Calculations on a dilute Ir impurity in Nb3B4 (space group No. 71) with r2SCAN yield a dilute heat of solution of Ir of 0.86 eV, a ΔH_sol(Ir) at saturation of 1.37 eV and a misfit volume of Ir of -2.5 Å^3.